DFT results

a shorted capacitor of polar (Pca21) Hf0.5Zr0.5O2 (001) between Si-ended WSi2(001) electrodes, 8 cation planes thick, ordered alloy, tetragonal WSi2 strained to fit the film, abrupt single-domain model, polarization counted from cubic fluorite by PBEsol with a finer k-mesh on r2SCAN+rVV10 geometries (remark: the same calculation in r2SCAN+rVV10 missed its lab check; includes any change in the interface's bonding) -> n-type Schottky barrier for P away from the electrode relative to P toward it -0.79 eV
clean C54-TiSi₂(001), surface Ti atom (bonded to 8 Si, and to S of the adsorbate; 0.1 Å below the adsorbate-free surface's top heavy atom) beside adsorbed atomic S, coverage 0.64 per nm² by PBEsol ΔSCF on r2SCAN+rVV10 geometries (remark: its lab check passed, but had no case like this; the thin slab distorts; the surface is metastable, as it has a lower form) -> Ti 2p3/2 CLS relative to the substrate component 0.40 eV